Calculated properties

When TaNb3N4 (space group P-6m2, no. 187) is calculated with PET-MAD-S 1.6 (machine-learned potential), the VRH shear modulus G is 182.8 GPa, the VRH Young's modulus is 439.5 GPa, the C11 is 487.7 GPa, the C12 is 174.2 GPa, the C13 is 74.37 GPa and the C33 is 591.2 GPa.